DFT results

compound  space group  system  theory  remark  result
Mo(OH)Cl2 adsorbed on Mo/N-terminated β-Mo2N(001)  -  -  r2SCAN+rVV10//rev-vdW-DF2  the same calculation in rev-vdW-DF2 missed its lab check; some starts fell apart, so it may be short-lived  formation energy relative to Mo(s), HCl(g), H₂O(g) and H₂(g) -4.27 eV
NbC  Fm-3m  neutral C vacancy  optB86b-vdW on r2SCAN geometries  not checked against measurements  defect formation energy with the carbon chemical potential set to diamond 0.12 eV
amorphous indium gallium zinc oxide (In:Ga:Zn = 10:1:1 in atomic ratio) with interstitial fluorine  -  site occupied as fluoride at defect charge -1, In cations 2.16, 2.23 and 2.34 Å from F, electron chemical potential at the CBM, ½F₂ reference state  HISS  a learned potential made the glass; not checked against measurements; one site in one model  energy of formation for charge state -1 -3.57 eV
Cl dopant at the O site of amorphous In-Zn-O with cation ratio In:Zn = 1:3  -  former O site (originally In/In/Zn/In neighbors at 2.08/2.11/2.15/2.35 Å), EF at CB edge, vs. 1/2 Cl₂ and 1/2 O₂  HSE06 (relaxed in HSE06)  a learned potential made the glass; not checked against measurements; one site in one model; in a larger cell the conduction band may take its electrons  energy of formation for charge state -1 4.43 eV
Rh(CH₂CCH₂) adsorbed on Si-terminated MnP-type RhSi(011) (axes b < a < c)  -  -  optB88-vdW//rev-vdW-DF2  the same calculation in rev-vdW-DF2 missed its lab check  energy of formation from Rh(s), CH₄(g) and H₂(g) 3.02 eV
atomic Ni adsorbed on Al/Ni-terminated NiAl(110) precovered with 12.8 Al per nm²  -  supercell area of 0.94 nm²  rev-vdW-DF2  this method missed its lab check on clean surfaces  formation energy referenced to solid Ni -1.11 eV; shift in adsorption energy vs. the clean surface (positive if weaker) -2.07 eV
Si₂(ads) on IrAl(110) with Al/Ir termination  -  -  optB88-vdW//rev-vdW-DF2  the same calculation in rev-vdW-DF2 missed its lab check  ΔEf [SiH₄(g)/H₂(g) reference] -0.74 eV
AlCpI adsorbed on Al/Co-terminated CoAl(110)  -  -  r2SCAN+rVV10//rev-vdW-DF2  the same calculation in rev-vdW-DF2 missed its lab check; the slab's lower magnetic state isn't used  formation energy relative to Al(s), CH₄(g), HI(g) and H₂(g) 2.11 eV
Ti(NH2)(HI)I adsorbed on N/Ti-terminated TiN(100)  -  -  RPBE//rev-vdW-DF2  the same calculation in rev-vdW-DF2 missed its lab check; some starts fell apart, so it may be short-lived  formation energy relative to Ti(s), HI(g), NH₃(g) and H₂(g) -1.95 eV
O₂_i molecule in a-In-Ga-Zn-O at an In:Ga:Zn atomic ratio of 2:1:2  -  adjacent to a void, where the charge 0 state is a triplet O₂ molecule with no metal bound to either O, Fermi energy at the conduction band edge, relative to gaseous O₂  HISS  a learned potential made the glass; not checked against measurements, and a related check on crystals missed; without dispersion; one site in one model  energy of formation for charge state 0 0.37 eV; energy of formation for charge state -1 -0.30 eV; energy of formation for charge state -2 -0.41 eV
F dopant at the O site of amorphous In-Ga-O with cation ratio In:Ga = 1:2  -  at an O site originally bonded to Ga at 1.85 Å, In at 2.12 Å, In at 2.19 Å, Ga at 2.21 Å, Fermi level at the conduction band minimum, against ½F2 and ½O2  DD-PBE0  a learned potential made the glass; not checked against measurements; one site in one model  energy of formation for charge state +1 0.18 eV
acac adsorbed on Mo(321)  -  acac: acetylacetonate  RPBE//rev-vdW-DF2  the same calculation in rev-vdW-DF2 missed its lab check  energy of formation from CH₄(g), H₂O(g) and H₂(g) 4.39 eV
atomic H surface species on the Si-terminated (111) face of CoSi₂  -  -  optB88-vdW//rev-vdW-DF2  the same calculation in rev-vdW-DF2 missed its lab check  formation energy referenced to gas-phase H₂ -0.31 eV
two H atoms trapped in an O vacancy in low-density amorphous InGaZnO₄ (ρ = 5.24 g/cm³)  -  mean across sites, EF at CBM, reservoirs ½O₂ and ½H₂  r2SCAN meta-GGA  a learned potential made the glass; not checked against measurements  energy of formation for charge state +2 2.78 eV; energy of formation for charge state 0 3.84 eV
BC adsorbed on Rh(111)  -  -  RPBE//rev-vdW-DF2  the same calculation in rev-vdW-DF2 missed its lab check  energy of formation from BH₃(g), CH₄(g) and H₂(g) 1.01 eV
CH3CHOH adsorbed on W(110)  -  -  r2SCAN+rVV10//rev-vdW-DF2  the same calculation in rev-vdW-DF2 missed its lab check  energy of formation from CH₄(g), H₂O(g) and H₂(g) 0.89 eV
chain-C6 adsorbed on Si-terminated tetragonal MoSi2(112)  -  chain-C6: a chain of bare carbon atoms  optB88-vdW//rev-vdW-DF2  the same calculation in rev-vdW-DF2 missed its lab check  ΔEf [CH₄(g)/H₂(g) reference] 9.82 eV
amorphous indium gallium zinc oxide (In:Ga:Zn = 3:2:1 in atomic ratio) with interstitial fluorine  -  fluoride site at q = -1, bond lengths F–In 2.07 Å and F–Zn 2.11 Å, EF at the CBM, referenced to ½F₂  DD-PBE0  a learned potential made the glass; not checked against measurements; one site in one model  energy of formation for charge state -1 -3.39 eV
SiH2F adsorbed on Si/Ti-terminated Ti5Si3(0001)  -  -  RPBE//rev-vdW-DF2  the same calculation in rev-vdW-DF2 missed its lab check; the program warned about an electronic state  energy of formation from HF(g), SiH₄(g) and H₂(g) -2.47 eV
AlH(N(CH₃)₃) on Al₃Ta(110) terminated by aluminum  -  -  rev-vdW-DF2  this method missed its lab check  formation energy relative to Al(s), CH₄(g), NH₃(g) and H₂(g) 1.85 eV
F dopant at the O site of amorphous In-Zn-O with cation ratio In:Zn = 1:5  -  O site whose first shell was Zn at 1.95, 1.96, 1.96 and 2.01 Å, electron chemical potential at the CBM, atomic chemical potentials set by ½F₂ and ½O₂  HSE06 hybrid DFT  a learned potential made the glass; not checked against measurements; one site in one model  energy of formation for charge state +1 -0.83 eV
CH2CHCH adsorbed on Si-terminated IrSi(011) (axes b < a < c)  -  -  RPBE//rev-vdW-DF2  the same calculation in rev-vdW-DF2 missed its lab check  ΔEf [CH₄(g)/H₂(g) reference] 3.40 eV
CHOH adsorbed on the Co (0001) facet  -  -  r2SCAN+rVV10//rev-vdW-DF2  the same calculation in rev-vdW-DF2 missed its lab check; some starts fell apart, so it may be short-lived  energy of formation from CH₄(g), H₂O(g) and H₂(g) 1.78 eV
a vacancy of Ir in amorphous Ir45Ta55  -  mean over sites  PBEsol on r2SCAN geometries  not checked against measurements; a learned potential made the glass; only 2 sites gave a value; sites were chosen for an easy hop of the host's atom  formation energy under Ir-rich conditions (μ_Ir set to bulk Ir) 2.67 eV
amorphous indium gallium zinc oxide (In:Ga:Zn = 1:1:2 in atomic ratio) with interstitial fluorine  -  fluoride site at q = -1, bond lengths F–Zn 2.00 and 2.39 Å, F–In 2.49 Å, EF at the CBM, relative to ½F₂  r2SCAN meta-GGA  a learned potential made the glass; not checked against measurements; one site in one model  energy of formation for charge state -1 -3.02 eV
self-trapped holes (a peroxide at charge +2) in amorphous In-Ga-Zn oxide (In:Ga:Zn = 1:4:1)  -  on atoms within a few Å of an O site at the top of the valence band, originally bonded to Ga at 1.90 Å, Zn at 1.91 Å, Zn at 1.98 Å, Fermi level at the conduction band minimum, against the perfect film  HSE06 hybrid DFT  a learned potential made the glass; not checked against measurements, and a related check on crystals missed; one site in one model; includes a lasting rearrangement of the glass  energy of formation for charge state +2 4.72 eV
CH₂C(O)CHCO adsorbed on the Ru (101̄1) facet  -  -  optB88-vdW//rev-vdW-DF2  the same calculation in rev-vdW-DF2 missed its lab check  energy of formation from CH₄(g), H₂O(g) and H₂(g) 2.91 eV
amorphous indium gallium zinc oxide (In:Ga:Zn = 4:2:3 in atomic ratio) with interstitial oxygen  -  at a site where it rests at charge 0 as a peroxide ion, with O bonded to Ga at 1.89 Å, Zn at 2.09 Å, and O bonded to Ga at 2.05 Å, Zn at 2.25 Å, In at 2.40 Å, Fermi level at the conduction band minimum, against ½O2  DD-PBE0  a learned potential made the glass; not checked against measurements, and a related check on crystals missed; one site in one model  energy of formation for charge state 0 0.84 eV; energy of formation for charge state -2 -1.02 eV
F on O's site in amorphous In-Ga oxide (In:Ga = 1:5)  -  at an O site originally bonded to Ga at 1.83 Å, Ga at 1.85 Å, In at 2.13 Å, Fermi level at the conduction band minimum, against ½F2 and ½O2  DD-PBE0  a learned potential made the glass; not checked against measurements; one site in one model; the ion has left its site, so it's more like an interstitial near a neutral vacancy  energy of formation for charge state -1 0.43 eV
CHCHO adsorbed on the Ir (111) facet  -  -  optB88-vdW//rev-vdW-DF2  the same calculation in rev-vdW-DF2 missed its lab check  energy of formation from CH₄(g), H₂O(g) and H₂(g) 1.94 eV
one added water molecule (whole or as two hydroxyls) in amorphous In-Ga oxide (In:Ga = 2:1)  -  at a site beside a void where it rests at charge 0 as a whole molecule, with O bonded to In at 2.39 Å, Fermi level at the conduction band minimum, against water vapour  HSE06 (relaxed in HSE06)  a learned potential made the glass; not checked against measurements, and a related check on crystals missed; without dispersion; one site in one model  energy of formation for charge state 0 -0.36 eV
Si2 adsorbed on Al-terminated Al3Ti(110)  -  -  r2SCAN+rVV10//rev-vdW-DF2  the same calculation in rev-vdW-DF2 missed its lab check  ΔEf [SiH₄(g)/H₂(g) reference] -0.17 eV